Mo$_3$Se$_6$SnTe$_2$ [#156], 4.5 GPa by HSE06 hybrid DFT → calculated bandgap 0.00 eV
AlAsGa$_5$N$_5$ [#187] by DFT-LDA (remark: doubtful: it includes the strain energy of another functional's geometry) → enthalpy of formation 0.02 eV atom⁻¹
CuGaSe$_3$Zn [#9] by BEEF-vdW → hole conductivity effective mass (directional harmonic mean) 0.157 m₀
H$_4$SeY$_2$ [#166] by r2SCAN meta-GGA → hole conductivity effective mass (directional harmonic mean) 0.150 m₀
Cr2NbTe6 [P-31m] by HSE06 hybrid DFT (remark: not the ground state) → largest on-site spin moment 3.151 Bohr magnetons
Ni$_7$Pt$_2$ [#162] by DFT (PBEsol) → calculated bandgap 0.00 eV
Al$_2$CrNb$_3$Si$_2$ [#156] by MS0 → enthalpy of formation 0.08 eV atom⁻¹
B$_2$InN$_3$ [#176], 3 GPa by B1WC → calculated minimum vertical band gap 2.791 eV
Ge2ZrF8 [C2/m] by r2SCAN+rVV10 → V/N 14.8 Å^3/atom
In3Ga2P4As [I-4m2], at 1.5 GPa by HSE06 hybrid DFT → calculated minimum vertical band gap 1.565 eV
ordered W$_{0.25}$Mo$_{0.75}$S$_{0.5}$Te$_{1.5}$ [#44] by rev-vdW-DF2 → V/N 23.7 Å^3/atom
C$_4$H$_5$BrClN$_3$ [#2] by rVV10 (remark: doubtful) → hole conductivity effective mass (directional harmonic mean) 1.627 m₀
HfTiMo2O10 [P-1], +2.4% uniaxial strain along [001], other dimensions held by DFT (PBEsol) → elastic strain energy 6.531 meV per atom, uniaxial stress σ (positive in tension) 5.420 GPa
Cr$_3$Sb$_2$V$_3$ [#155], 20 GPa by r2SCAN meta-GGA → volume strain ε$_V$ -7.779 %
AsPaTe [#129] by DFT (PBEsol) → V/N 24.3 Å^3/atom
ordered Cd$_{0.5}$Zn$_{0.5}$Te [#160], (0001)-plane biaxial strain: -1% by optB88-vdW (remark: without LO-TO splitting) → ω$_{max}$(Γ) 172 cm-1